Calculated properties

Q: What does r2SCAN+D3(BJ) give for neutral antisite Hg on the Zn sublattice in ordered Mg0.25Hg0.5Zn0.25Te [R3m] (periodic cell with 32 atoms)?
A: The theoretical widest gap in the density of states around EF is 0.329 eV and the theoretical HOMO-LUMO energy gap ΔEHL is 0.329 eV.

Task: estimate the PET-OMat-S (machine-learned potential) result for Co substituting for Al in PdAl [P213] (1 in 16).
Answer: substitution energy 2.3 eV

Q: What does HSE give for the (001) surface of CaO2 (calcium dioxide) [Immm] (11.4 Å thick)?
A: The electron affinity is 0.8 eV.

Q: What does HSE06+D3 give for a 2D slab of Sc2Se3 (scandium sesquiselenide) [R-3m] (1L nanosheet)?
A: The theoretical band gap is 2.3 eV.
In the lab, bulk Sc2Se3 (Fddd) shows a band gap of 2.13 eV.

Q: What does HSE give for a neutral Si interstitial in SnSi11 [P31m] (supercell size: 36 atoms, chemical potential limit: Sn-rich) (remark: doubtful)?
A: The formation energy E_f is 3.8 eV.

Q: What does rMGGAC give for neutral antisite Ga on the Pt sublattice (site 3 of 4) in GaPt9Hf2 [P4/mmm] (periodic cell with 24 atoms)?
A: The DOS within ~0.4 eV of EF is 0.306 states/eV per atom.

Q: What does rVV10 give for ordered Hf0.5Zr0.5VSe4 [C2/m]?
A: The total magnetic moment per atom is 0.2 μB per atom.

Task: estimate the r2SCAN+SOC result for the (110) surface of Al2Ru3Ta [P4/mmm] (4.3 Å thick).
Answer: DOS within ~0.2 eV of EF 1.134 states/eV per atom

Task: estimate the GGA-PBEsol result for the (11-20) surface of TlPbCsCl6 [P312] (7.2 Å thick).
Answer: VBM depth below vacuum 7.0 eV

Q: What does HSE give for Al replacing Cd in ordered Cd0.5Zn0.5O [Cmmm] (on 1 of 8 sublattice sites)?
A: The theoretical widest gap in the density of states around EF is 1.525 eV and the theoretical HOMO-LUMO energy gap ΔEHL is 0.000 eV.

Task: estimate the mBEEF result for Pd2AuAl [P4/mmm].
Answer: DOS within ~0.4 eV of EF 0.308 states/eV per atom

Task: estimate the MACE-MPA-0 (machine-learned potential) result for CsRbIn2As2O [Cm].
Answer: ΔEf -0.8 eV/atom

Q: What does HISS give for Al6As5Se [C2/m]?
A: The volume per atom is 18 Å³ per atom.

Q: What does GGA-PBEsol give for Pt substituting for Ni in TiNiAl2 [P3m1] (1 in 9)?
A: The substitution energy is -1.1 eV.

Task: estimate the HSE result for SnHgTl2Te4 [I-42m].
Answer: theoretical band gap 0.8 eV

Q: What does GAM give for the (110) surface of AgNiCo2 [P4mm] (7.3 Å thick)?
A: The total magnetic moment per atom is 1.0 μB per atom.